Calculated properties

Within r2SCAN meta-GGA, orthorhombic Sr2YInS5(100) surface (#36) (Sr2YInS5-terminated, with Sr2YInS5 beneath) is found to have an energy of filled surface states above the top of the valence band of 0.37 eV, an energy of the lowest unoccupied surface state below the CBM of 0.18 eV and a mean in-plane tensile surface stress of -0.2 N/m.

trigonal CaZn2F6(10-11) surface (#162) (F-terminated, with F and Zn beneath) was studied in r2SCAN meta-GGA, where its energy of filled surface states above the top of the valence band equals 0.35 eV and its mean in-plane tensile surface stress equals 0.7 N/m.